crystal & space group & system & theory & remark & result \\
\hline
AuBiCu2Se4 & I-42m & - & HSE06 hybrid DFT & doubtful: the cell and its end members may not have kept one structure & mixing energy relative to Cu3BiSe4 and Au3BiSe4 in the I-42m structure 4.728 meV per atom \\
SnTe4Zn3 & I-42m & - & DFT-LDA & without LO-TO splitting & ω_max(Γ) 194 1/cm \\
AgInSnS4 & I-4 & - & r2SCAN meta-GGA & - & volume 26 Å3/atom \\
BaSrTe2 & P4/mmm & at 2 GPa & r2SCAN meta-GGA & - & theoretical lowest direct band-gap energy E_dir 1.922 eV \\
Al3AsBP3 & Pmm2 & +0.5% biaxial strain in the (001) plane & r2SCAN meta-GGA & without LO-TO splitting & ω_max(Γ) 632 1/cm \\
CdPb3Rh2 & Fmmm & - & mBEEF & - & theoretical bandgap energy 0.0 eV \\
GeHfO8Ti2 & Cmmm & - & SCAN+rVV10 & - & theoretical lowest direct band-gap energy E_dir 2.221 eV \\
Al5P3Sb2 & R3m & - & revTPSS & doubtful: it includes the strain energy of another functional's geometry & ΔEf -0.3 eV per atom \\
Cu2Bi2O2SSe & P4mm & -2.4% uniaxial strain along [001] & HSE06+D3(BJ) & without LO-TO splitting & ω_max(Γ) 459 1/cm \\
La2Lu3ZrGa4 & C222 & - & r2SCAN meta-GGA & - & volume 25 Å3/atom \\
AsCdPSn & I2_12_12_1 & - & r2SCAN+D3(BJ)-ATM & - & ΔEf -0.2 eV per atom \\
As3SbSe2Te4 & R3m & - & r2SCAN+rVV10 & doubtful: it includes the strain energy of another functional's geometry & ΔEf 0.0 eV per atom \\
GeSi3Ti4 & C2/m & - & OFR2 & - & D(E) averaged from about 0.2 eV below to about 0.2 eV above EF 0.548 states/eV per atom \\
NaSr4B3N6 & Im-3m & - & PET-OMat-S (machine-learned potential) & - & ΔEf -1.1 eV per atom \\
AuMg2Sc & P4mm & - & DFT (PBEsol) & - & elastic modulus C33 61.53 GPa; elastic modulus C44 47.18 GPa; Drude plasma energy ħω_p averaged over directions 4.617 eV; free-carrier plasma energy in the ab plane 4.541 eV; intraband plasma frequency ωp (E ∥ c) 4.766 eV; directionally averaged resistivity–mean free path product 13.90 10⁻¹⁶ Ω m² \\
AlBi2Ga2P & I-4m2 & - & PET-MAD-S 1.6 (machine-learned potential) & - & frequency of the lowest Γ-point optical mode (negative values denote imaginary frequencies) 44.50 1/cm \\